Computed values

| Crystal | System | Method | Remark | Initial-state O 1s binding energy relative to the average for oxygen in the defect-free film [eV] | Defect-induced initial-state shift in the O 1s binding energy of the same atom [eV] |
|---|---|---|---|---|---|
| amorphous ternary oxide containing indium and gallium in a mole ratio of 1 to 5 | O atom (bonded to 1 In and 2 Ga; 3.83 Å from the defect) at interstitial H (charge +1; as a hydroxyl; nearest metals Ga at 2.3 Å, Ga at 2.5 Å, Ga at 2.6 Å, Ga at 3.0 Å and Ga at 3.2 Å) | DFT (r2SCAN) | not checked against measurements; a learned potential made the glass; without the cell's charged background, about 0.2 eV higher per unit of positive charge; with the core hole its sign may differ | 0.04 | 0.24 |